Calculated properties

Compound; Case; Method; Remark; Energy change on moving the solute from a substitutional site in bulk Mo to the most stable segregation site [eV]
Zr-doped Σ9 (114)[11̄0] symmetric tilt grain boundary in bcc Mo; 1 solute atom per 0.84 nm²; GGA-PBEsol; the same calculation in r2SCAN missed its lab check; -1.42